Calculated properties

CuHfSiAs (P4/nmm, #129) / PBEsol with the coupling to phonons / electronic heat capacity coefficient γ_el 1.79 mJ/(mol K²)
CuLa2 (C2/m, #12) / PBEsol with the coupling to phonons / electronic heat capacity coefficient γ_el 16.82 mJ/(mol K²)
La3Y2C (P63/mmc) / PBEsol with the coupling to phonons / electronic heat capacity coefficient γ_el 19.10 mJ/(mol K²)
PdTeSe (P-3m1) / PBEsol with the coupling to phonons / electronic heat capacity coefficient γ_el 4.96 mJ/(mol K²)
Zn2Ba (P6/mmm, #191) / PBEsol with the coupling to phonons / electronic heat capacity coefficient γ_el 7.88 mJ/(mol K²)
ReAcN3 (Pm-3m, #221) / PBEsol with the coupling to phonons / electronic heat capacity coefficient γ_el 3.99 mJ/(mol K²)
GeP3 (R-3m, #166) / PBEsol with the coupling to phonons / electronic heat capacity coefficient γ_el 3.15 mJ/(mol K²)
BeThB (P-6m2, #187) / PBEsol with the coupling to phonons / electronic heat capacity coefficient γ_el 9.28 mJ/(mol K²)
Sn2Na (P6/mmm, #191) / PBEsol with the coupling to phonons / electronic heat capacity coefficient γ_el 4.42 mJ/(mol K²)
Nb2LiSe4 (R-3m, #166) / PBEsol with the coupling to phonons / electronic heat capacity coefficient γ_el 14.44 mJ/(mol K²)
Nb2LiB2 (P4/mbm, #127) / PBEsol with the coupling to phonons / electronic heat capacity coefficient γ_el 8.85 mJ/(mol K²)
Nb7Zr (R-3m, #166) / PBEsol with the coupling to phonons / electronic heat capacity coefficient γ_el 68.31 mJ/(mol K²)